Simulation summary

Calculations on F_O in a-InGaZnO<sub>4</sub> (cooling rate 270 K/ps) (at an O site originally bonded to Ga at 1.82 Å, In at 2.13 Å, In at 2.18 Å) with HSE06 (relaxed in HSE06) (remark: a learned potential made the glass; not checked against measurements; one site in one model) yield an energy change on filling the oxygen vacancy from ½F<sub>2</sub> (charge +2 before and +1 after, Fermi level at the conduction band edge, negative if favourable) of -4.69 eV.

Calculations on the N-for-O substitution in amorphous In-Zn oxide with 2 In to every 1 Zn (at an O site originally bonded to In at 2.09 Å, In at 2.22 Å, In at 2.25 Å, Zn at 2.47 Å) with HSE06 (relaxed in HSE06) (remark: a learned potential made the glass; not checked against measurements, and a related check on crystals missed; one site in one model; includes a lasting rearrangement of the glass) yield an energy change on filling the oxygen vacancy from ½N<sub>2</sub> (charge 0 before and -1 after, Fermi level at the conduction band edge, negative if favourable) of 1.09 eV and an energy change on filling the oxygen vacancy from ½N<sub>2</sub> (charge +2 before and -1 after, Fermi level at the conduction band edge, negative if favourable) of 2.48 eV.

With HSE06, we obtain for the chlorine-on-oxygen substitutional defect in amorphous indium-gallium-zinc oxide (In:Ga:Zn molar ratio of 2:3:1) (at an O site originally bonded to Ga at 1.84 Å, Ga at 1.85 Å, In at 2.16 Å) (remark: a learned potential made the glass; not checked against measurements; one site in one model) an energy change on filling the oxygen vacancy from ½Cl<sub>2</sub> (charge 0 before and +1 after, Fermi level at the conduction band edge, negative if favourable) of -1.83 eV and an energy change on filling the oxygen vacancy from ½Cl<sub>2</sub> (charge +2 before and +1 after, Fermi level at the conduction band edge, negative if favourable) of -2.26 eV.